Calculated properties

WC run on Ca2MgNi2 [Immm], (100) surface, 8.3 Å film finished: surface energy = 1.20 J/m²
PET-OMat-S (machine-learned potential) run on (10-10) Ir1 P1 Ti1 surface [P-62m], 5.4 Å thick film finished: surface energy = 2.06 J/m²
EAM (force field) run on (0 1 0) Co3 Fe1 Pt1 surface [P21/m], 7.2 Å thick film finished: surface energy = 2.35 J/m²
PET-MAD-S 1.6 (machine-learned potential) run on (1 0 0) Cu1 Nb3 Ru4 surface [I4/mmm], 11.0 Å thick film finished: surface energy = 2.45 J/m²
HSE06 run on Ti4Mo3 [Cm], (010) surface, 6.3 Å film (remark: doubtful: it includes the strain energy of another functional's geometry) finished: surface energy = 2.59 J/m²
r2SCAN+D3(BJ) run on (1 1 0) Al2 Ca1 Zn2 surface [P4/nmm], 8.3 Å thick film finished: surface energy = 1.31 J/m²
HSE06 run on ScCuSnS3 [Cmc21], (110) surface, 3.6 Å film finished: surface energy = 0.39 J/m²
r²SCAN run on (1 1 0) As2 Ca2 Pt1 surface [C2/m], 7.9 Å thick film finished: surface energy = 0.98 J/m²
optB88-vdW run on (11-20) Al1 As2 B1 surface [R3m], 9.2 Å thick film (remark: doubtful: it includes the strain energy of another functional's geometry) finished: surface energy = 0.68 J/m²
HSE06 run on (1 1 0) Al1 In1 N4 Sc2 surface [P4/mmm], 8.9 Å thick film finished: surface energy = 0.95 J/m²
BEEF-vdW run on (11-20) Sc1 Se2 Y1 surface [R3m], 7.6 Å thick film (remark: doubtful: it includes the strain energy of another functional's geometry) finished: surface energy = 0.94 J/m²
N12 run on Au3Ga2Al [Pmmn], (001) surface, 5.2 Å film (remark: doubtful: it includes the strain energy of another functional's geometry) finished: surface energy = 0.75 J/m²
HSE06 run on (10-10) Cs1 H1 surface [P63/mmc], 14.9 Å thick film finished: surface energy = 0.16 J/m²
optB86b-vdW run on (0 0 1) Al2 Ru1 surface [Fddd], 4.4 Å thick film (remark: doubtful: it includes the strain energy of another functional's geometry) finished: surface energy = 2.08 J/m²
HSE06 run on (1 0 0) Rh3 Ru1 surface [I4/mmm], 3.8 Å thick film (remark: doubtful: it includes the strain energy of another functional's geometry) finished: surface energy = 2.69 J/m²
HSE06 run on (1 1 0) In1 Nb1 Zr2 surface [P4/mmm], 9.9 Å thick film (remark: doubtful: it includes the strain energy of another functional's geometry) finished: surface energy = 1.79 J/m²